DFT results

With harmonic transition-state theory on optB88-vdW//rev-vdW-DF2, we obtain for the transfer of one hydrogen atom from H$_{2}$O* to the surface, leaving OH*, on Mo(110) initially covered with 2.3 Cp rings/nm² (1.75 nm² of surface per periodic cell) (remark: the same calculation in rev-vdW-DF2 missed its lab check on clean surfaces' barriers; any barrier to entering the layer is left out) a log10 of the reaction probability per collision from the gas (300 °C, if the layer doesn't block it) of -0.1.
Calculations on H abstraction from CH$_{3}$OH* to give CH$_{2}$OH* and H* on Ru(10$\bar{1}$5) bearing 1.8 PhEt per nm² (1.69 nm² cell, PhEt: ethylbenzene) with harmonic transition-state theory on RPBE//rev-vdW-DF2 (remark: any barrier to entering the layer is left out) yield a log10 of the reaction probability per collision from the gas (300 °C, if the layer doesn't block it) of -10.4.